| Crystal | Space group | System | Theory | Remark | Result |
|---|---|---|---|---|---|
| Al₂BaGe₂La | P-3m1 | neutral lanthanum monovacancy (V_{La}), 54-atom host supercell, chemical potentials taken from the elemental phases | hybrid DFT (HSE06) | doubtful: it includes the strain energy of another functional's geometry | formation energy 3.8 eV |
| AlAu (100) surface | P4/nmm | d_slab = 10.6 Å | DFT (r2SCAN) | - | work function 4.6 eV |
| N₂Sc₂Zr | R-3m | scandium-site hafnium (Hf_{Sc}), 1 out of 14 | DFT-PBEsol | - | density of states within about 0.4 eV of the Fermi level 0.540 states/eV per atom |
| Pb₄S₄Se₃Sn₄Te | Cm | - | N12 | - | formation energy -0.4 eV/atom |